Computed values

With r2SCAN, we obtain for Sb substituting for Ge in Pd7InGe2 [Fmmm] (1 in 6) an energy of substitution of 0.50 eV.
Calculations on Li2ThBr6 [P-31m] with HSE06+D3(BJ) (remark: doubtful: the k-points may have missed a band edge, or a crossing of bands) yield a computed energy band gap of 5.38 eV.
Calculations on a Pb dopant on a Co site (Pb_Co) in L10 CoPt (1-in-16 replacement) with PBEsol yield an energy of substitution of 1.15 eV.
Calculations on a GaAl2P2Sb(010) slab [Cm] (film thickness 8.0 Å) with r2SCAN yield an ionization energy of 5.57 eV.
With MS0, we obtain for V2GaC [R-3m] (remark: doubtful: it includes the strain energy of another functional's geometry) a formation energy per atom of -0.44 eV atom⁻¹.
Calculations on a CrZn4(110) slab [I4/m] (film thickness 8.4 Å) with HSE12s yield a computed energy band gap of 0.00 eV.
Calculations on a Br dopant on a Te site (Br_Te) in RbK2TeH [P4/mmm] (1-in-8 replacement) with LDA yield a total spin magnetic moment of the cell of 0.986 μB and a largest local magnetic moment (spin contribution) of 0.226 μB.
With vdW-DF-C09, we obtain for Ti12AgIn3 [P4/mmm] a N(E) within ~0.4 eV of EF of 1.358 states/eV per atom.
With r2SCAN, we obtain for neutral interstitial Ag (Ag_i) in Ba2MgAg3Zn4 [P-4m2] (30-atom simulation cell) a N(E) within ~0.4 eV of EF of 0.519 states/eV per atom.
Calculations on a (11-20) slab of ditungsten carbide (ca. 10 Å thick) with HSE06 yield a N(E) within ~0.2 eV of EF of 0.415 states/eV per atom.
Calculations on a magnesium cyanamide(010) slab [Pnma] (film thickness 4.9 Å) with r2SCAN+rVV10 yield a conduction band minimum below the vacuum level of 1.67 eV.
With PBEsol, we obtain for Mg12Ag2AlGa [Cmmm] a formation energy per atom of -0.05 eV atom⁻¹.